Computed values

rock-salt MgO, complex of the H interstitial and a Ti substitutional on Mg (Hᵢ–Ti_Mg), charge 0, spin 1/2, about Cs symmetry, nucleus: Mg with 1 H at 1.84 Å and 6 O at 2.09 to 2.26 Å, 2.87 Å from the atom with the most spin, mean of 2 alike
functional: DD-PBE0 on HSE06 geometries
²⁵Mg nuclear quadrupole coupling constant: -2.94 MHz
atomic spin population (Voronoi partitioning): 0.003 electrons

4H-SiC, complex of a P substitutional on Si and a Mg substitutional on Si (P_Si–Mg_Si), 4H polytype, charge +1, spin 1, on the quasi-cubic site of Si and the quasi-cubic site of Si, about C1 symmetry, nucleus: Mg with 4 C at 2.08 to 2.15 Å, part of the defect, 2.15 Å from the atom with the most spin
functional: PBEsol on HSE06 geometries
²⁵Mg nuclear quadrupole coupling constant: -9.75 MHz
atomic spin population (Voronoi partitioning): 0.084 electrons

alpha-Al₂O₃, complex of a Zr substitutional on Al and a Mg substitutional on Al (Zr_Al–Mg_Al), charge -1, spin 1/2, about C1 symmetry, nucleus: Mg with 6 O at 1.92 to 2.13 Å, part of the defect, 2.83 Å from the atom with the most spin
functional: DD-PBE0 on HSE06 geometries
²⁵Mg nuclear quadrupole coupling constant: -4.47 MHz
atomic spin population (Voronoi partitioning): 0.004 electrons

w-AlN, complex of a Mg substitutional on Al and a Be substitutional on Al (Mg_Al–Be_Al), charge 0, spin 1, about C1 symmetry, nucleus: Mg with 4 N at 1.99 to 2.21 Å, part of the defect, 3.8 Å from the atom with the most spin
functional: r2SCAN on HSE06 geometries
²⁵Mg nuclear quadrupole coupling constant: 17.4 MHz
atomic spin population (Voronoi partitioning): 0.030 electrons

h-BN, complex of a Mg substitutional on B and a C substitutional on B (Mg_B–C_B), at the measured lattice, charge +1, spin 1/2, about C1 symmetry, nucleus: Mg with 4 N at 1.94 to 2.14 Å, part of the defect, 1.97 Å from the atom with the most spin
functional: PBEsol on HSE06 geometries
²⁵Mg nuclear quadrupole coupling constant: -7.45 MHz
atomic spin population (Voronoi partitioning): 0.006 electrons

β-Ga₂O₃, complex of a Mg substitutional on Ga and an Al substitutional on Ga (Mg_Ga–Al_Ga), charge 0, spin 1/2, on the Ga site with 6 O at a mean 2.00 Å and the Ga site with 6 O at a mean 2.00 Å, about C1 symmetry, nucleus: Mg with 6 O at 1.97 to 2.17 Å, part of the defect, 2.17 Å from the atom with the most spin
functional: r2SCAN on HSE06 geometries
²⁵Mg nuclear quadrupole coupling constant: 7.19 MHz
atomic spin population (Voronoi partitioning): -0.004 electrons

hexagonal GaN, complex of a Mg substitutional on Ga and a Cd substitutional on Ga (Mg_Ga–Cd_Ga), charge 0, spin 1, about Cs symmetry, nucleus: Mg with 4 N at 2.02 to 2.06 Å, part of the defect, 2.06 Å from the atom with the most spin
functional: DD-PBE0 on HSE06 geometries
²⁵Mg nuclear quadrupole coupling constant: 7.15 MHz
atomic spin population (Voronoi partitioning): 0.001 electrons

HfZrO₄ [Pc, no. 7], complex of a Sr substitutional on Hf and a Mg substitutional on Hf (Sr_Hf–Mg_Hf), polar orthorhombic phase, Hf and Zr in alternate (001) planes, charge -1, spin 1/2, about C1 symmetry, nucleus: Mg with 7 O at 1.92 to 2.31 Å, part of the defect, 2.13 Å from the atom with the most spin
functional: DD-PBE0 on HSE06 geometries
remark: this charge is never the stable one
²⁵Mg nuclear quadrupole coupling constant: -9.50 MHz
atomic spin population (Voronoi partitioning): -0.004 electrons